Within DFT (PBEsol), Hf0.5Zr0.5O2:Sr (Pca2₁, 6.25% cation-site substitution, 3.12% of O sites vacant for charge balance) ((111)-oriented film at +2% biaxial strain, single Hf15Zr15Sr2O62 special quasirandom structure) (remark: not checked against measurements; the polar phase is strongly distorted; the atoms moved further after the cell was relaxed, which leaves some stress) is found to have a cell length a of 5.296 angstrom, a lattice constant b of 5.085 angstrom and a lattice constant c of 5.139 angstrom.
Within r²SCAN+rVV10, rock salt Al0.83Sc0.17N with In on 8.33% of the cation sites (stress-free, one quasi-random Al36Sc8In4N48 cell) (remark: not checked against measurements) is found to have a cell length a of 4.186 angstrom.
Within r2SCAN meta-GGA, WNiP (P-62m) is found to have a cell length a of 5.792 angstrom and a lattice parameter c of 3.767 angstrom.
Within DFT (PBEsol), Zn/Ti co-doped rocksalt GaN with 25% Zn and 25% Ti on the cation sites (0 GPa, Ga24Zn12Ti12N48 quasirandom supercell, single configuration) (remark: not checked against measurements) is found to have a cell length a of 4.253 angstrom.
polar orthorhombic (Pca21) ZrO2 with Y on 6.25% of the cation sites and compensating vacancies on 1.56% of the O sites ((001) film at -1% biaxial strain, one quasi-random Zr30Y2O63 cell) was studied in r2SCAN meta-GGA (remark: not checked against measurements), where its cell length a equals 5.243 angstrom, its lattice constant b equals 5.037 angstrom and its lattice constant c equals 5.159 angstrom.
Within r2SCAN meta-GGA, CsCl-type LiHg (Pm-3m) is found to have a cell length a of 3.297 angstrom. When it is measured, a = 3.29 Å (CsCl type, 298 K).
Within r2SCAN meta-GGA, Hf0.5Zr0.5O2:Ga (Pca2₁, 12.5% cation-site substitution, 3.12% of O sites vacant for charge balance) ((111)-oriented film at +2% biaxial strain, single Hf14Zr14Ga4O62 special quasirandom structure) (remark: not checked against measurements; the polar phase is strongly distorted) is found to have a cell length a of 5.299 angstrom, a lattice constant b of 5.048 angstrom and a lattice constant c of 5.133 angstrom.
zincblende Ga0.75Sc0.25N with 16.7% B cation substitution (0 GPa, Ga28Sc12B8N48 quasirandom supercell, single configuration) was studied in r2SCAN meta-GGA (remark: not checked against measurements), where its cell length a equals 4.479 angstrom.
Within DFT (PBEsol), zinc-blende-structured Ga0.75Sc0.25N with 4.17 compensating cation vacancies per 100 cation sites and 4.17 compensating N vacancies per 100 N sites (0 GPa, Ga34Sc12N46 quasirandom supercell, single configuration) is found to have a cell length a of 4.599 angstrom.
wurtzite Al0.67Sc0.33N with Ti on 8.33% of the cation sites and C on 8.33% of the anion sites (stress-free, one quasi-random Al28Sc16Ti4C4N44 cell) was studied in DFT (PBEsol) (remark: not checked against measurements), where its cell length a equals 3.317 angstrom and its lattice constant c equals 4.892 angstrom.
anatase-phase TiO2 with 1 Ti replaced by Sr and 2 O replaced by F in a cell of 16 formula units (most stable ordering identified (P-4m2), optimized at zero stress, undistorted anatase axes labeled so that a ≤ b) was studied in r²SCAN+rVV10 (remark: not checked against measurements), where its a-axis length equals 3.778 angstrom, its lattice parameter b equals 3.778 angstrom, its lattice parameter c equals 10.016 angstrom and its V_cell/Z equals 35.74 Å³.
Within DFT (PBEsol), polar orthorhombic (Pca21) ZrO2 with Ga on 6.25% of the cation sites and F on 3.12% of the anion sites (0 GPa, Zr30Ga2O62F2 quasirandom supercell, single configuration) (remark: not checked against measurements) is found to have a cell length a of 5.267 angstrom, a lattice constant b of 5.043 angstrom and a lattice constant c of 5.063 angstrom.